Computed values

formula	symmetry	case	functional	DOS at E$_{F}$ per conductor atom [states/(eV atom)]
hexagonal Ru (elemental ruthenium)	P6$_{3}$/mmc, #194	freestanding 1.07 nm thick membrane with (0001) surface orientation, made, 5 atomic layers thick, top surface covered by an ordered hydrogen overlayer at 7.9 atoms nm⁻²	r2SCAN	1.09